W3Mo5 (space group Pmm2), Nb substituting for Mo (site 3 of 5), 1 in 20
functional: DFT-r2SCAN
substitution energy: -0.37 eV

HfZrNbS6 (space group P312), atomically thin sheet, 4 layers
functional: optB86b-vdW
work function: 5.57 eV

C54 titanium disilicide (space group Fddd)
functional: AM05
density of states N(E) averaged over approximately E_F ± 0.4 eV: 0.367 states/eV per atom

Hf4C2AsTe(11-20) slab (space group P-6m2), 3.4 Å film
functional: DFT-r2SCAN
density of states N(E) averaged over approximately E_F ± 0.2 eV: 0.537 states/eV per atom

ordered Rb0.5K0.5BiO2(100) slab (space group C2), 9.8 Å film
functional: DFT-HSE06
electron affinity (EA): 2.50 eV

FeCo3(11-20) slab (space group R-3m), 6.2 Å film
functional: DFT-r2SCAN
density of states N(E) averaged over approximately E_F ± 0.2 eV: 0.723 states/eV per atom
spin polarisation of the electronic states near the Fermi level: -64.92 %
highest spin moment of any atom: 3.249 μ_B

MnNb2S6 (space group C2/m)
functional: DFT-r2SCAN
remark: not the ground state; doubtful: it includes the strain energy of another functional's geometry
ΔE_f: -1.04 eV atom⁻¹

BaInP, (100)-cut slab, about 8 Å thick (on the ordered crystal's own axes), with Sr for the outermost Ba
functional: WC
remark: doubtful
density of states N(E) averaged over approximately E_F ± 0.2 eV: 0.312 states/eV per atom

TaPt2(001) slab (space group I4/mmm), 4.2 Å film
functional: DFT-PBEsol
work function: 5.53 eV

Pb4S2SeTe (space group R-3m)
functional: DFT-PBEsol
m_e*: 0.12 mₑ

LaIr2GeP (space group Cmme), Pb replacing Ge (Pb_Ge), 1 in 6
functional: DFT-HSE06
substitution energy: 1.99 eV

Pd5S2 (space group P-1), neutral Pd monovacancy (V_Pd) (4-fold site), 28-atom cell
functional: AM05
density of states N(E) averaged over approximately E_F ± 0.4 eV: 0.620 states/eV per atom

Ba2Mg4Sn3Bi (space group P-4m2), neutral Mg monovacancy (V_Mg) (site 2 of 3), 30-atom cell
functional: DFT-HSE06
remark: doubtful
density of states N(E) averaged over approximately E_F ± 0.4 eV: 0.268 states/eV per atom

InSn3Te4 (space group P4/mmm), Pb substituting for Sn (site 1 of 2), 1 in 12
functional: r2SCAN+SOC
density of states N(E) averaged over approximately E_F ± 0.4 eV: 0.250 states/eV per atom

Sc10Sb3As3 (space group P-62m), neutral Sb interstitial, 32-atom cell, from the pure elements
functional: mBEEF
remark: doubtful: it includes the strain energy of another functional's geometry
defect formation energy: -1.42 eV

CaFeO2Cl(100) slab (space group C2/m), 18.7 Å film
functional: DFT-PBEsol
remark: not the ground state
net spin moment: 0.73 μB per atom

SrCuZn (space group P-62m)
functional: DFT-HSE06
density of states N(E) averaged over approximately E_F ± 0.4 eV: 0.492 states/eV per atom

Mg2MnI6, neutral I vacancy in a sheet, 36-atom cell
functional: HISS
electron affinity (EA): 2.65 eV

Rb2OsO4 (space group I-42m)
functional: DFT-PBEsol
minimum optical phonon frequency ω_min at the Γ point (imaginary modes negative): 61.23 cm^-1
mean clamped-ion dielectric constant: 2.496
static refractive index n(0) averaged over directions: 1.580

iron monostannide (FeSn), (10-11)-cut slab, about 8 Å thick, with Ge for the outermost Sn
functional: DFT-PBEsol
density of states N(E) averaged over approximately E_F ± 0.2 eV: 0.890 states/eV per atom
spin polarisation of the electronic states near the Fermi level: -31.71 %
highest spin moment of any atom: 2.218 μ_B

TiIr8 (space group I4/mmm)
functional: PET-OMat-S (machine-learned potential)
bulk elastic modulus: 305 GPa

VHfTaC3(110) slab (space group I4mm), 8.8 Å film
functional: DFT-r2SCAN
mean nearest-neighbor separation: 2.101 Å
height difference between the highest and lowest nuclei in the film: 6.791 Å
minimum interatomic distance: 1.937 Å

2H-ScCuO2 (space group P63/mmc), Ir substituting for Cu, 1 in 8
functional: DD-r2SCANH
remark: doubtful
calculated largest energy gap near the Fermi level: 2.129 eV
observed: undoped ScCuO2 (phase not stated): optical gap 3.3 eV

CsK2Br3(010) slab (space group Immm), 3.4 Å film
functional: PBEsol+D3(BJ)
IP: 5.71 eV